Calculated properties

At the EAM (force field) level, W2Mo (Cmme) (biaxially strained by +3.6% in the (001) plane) shows an elastic strain energy of 59.50 meV atom⁻¹ and an average in-plane stress (tensile positive) of 15.55 GPa. According to PET-MAD-S 1.6 (machine-learned potential), Ta5NbC6 (Pmmm) (biaxially strained by +0.75% in the (001) plane) has an elastic strain energy of 1.808 meV atom⁻¹ and an average in-plane stress (tensile positive) of 3.419 GPa. According to EDIP (force field), 8H-SiC (P63mc) (-4.5% uniaxial strain along [0001], other dimensions held) has an elastic strain energy of 30.57 meV atom⁻¹ and a longitudinal stress in uniaxial tension (+) or compression (−) of -21.26 GPa. According to PET-MAD-S 1.6 (machine-learned potential), Cu2ZnSnS3Se (P1) (+2.4% strain applied along the [010] axis) has an elastic strain energy of 1.639 meV atom⁻¹ and a longitudinal stress in uniaxial tension (+) or compression (−) of 1.111 GPa. According to MACE-MPA-0 (machine-learned potential), WRuIr2O8 (Cmmm) (-3% biaxial strain in the (100) plane) has an elastic strain energy of 33.52 meV atom⁻¹ and an average in-plane stress (tensile positive) of -16.78 GPa. According to GGA-PBEsol, Si7Ge (P-43m) (+2.4% biaxial strain in the (001) plane, other dimensions held) has an elastic strain energy of 14.69 meV atom⁻¹ and an average in-plane stress (tensile positive) of 4.598 GPa. According to PET-OMat-S (machine-learned potential), HfGe4SiN8 (C2/m) (-1.5% strain applied along the [001] axis) has an elastic strain energy of 2.864 meV atom⁻¹ and a longitudinal stress in uniaxial tension (+) or compression (−) of -5.980 GPa. According to GGA-PBE, yttrium scandate (P63/mmc) (biaxially strained by +1.2% in the (10-10) plane) has an elastic strain energy of 2.667 meV atom⁻¹ and an average in-plane stress (tensile positive) of 2.695 GPa. According to GGA-PBEsol, n = 3 Ruddlesden–Popper Sr4Ti3O10 (+1.6% strain along the [100] axis, no transverse cell relaxation) has an elastic strain energy of 2.651 meV atom⁻¹ and a longitudinal stress in uniaxial tension (+) or compression (−) of 4.497 GPa. According to PET-OMAD-S+D3(BJ) (machine-learned potential), trigonal selenium (P3221) (-4.5% strain along the [1-100] axis, no transverse cell relaxation) has an elastic strain energy of 9.983 meV atom⁻¹ and a longitudinal stress in uniaxial tension (+) or compression (−) of -3.388 GPa. According to CHGNet 0.3.0 (machine-learned potential), spinel CuCr2Se4 (+0.8% strain applied along the [001] axis) has an elastic strain energy of 0.102 meV atom⁻¹ and a longitudinal stress in uniaxial tension (+) or compression (−) of 0.204 GPa. At the PET-OMat-S+D3(BJ) (machine-learned potential) level, In3GaP3As (Pmm2) (+2.4% biaxial strain in the (001) plane) shows an elastic strain energy of 7.452 meV atom⁻¹ and an average in-plane stress (tensile positive) of 1.976 GPa.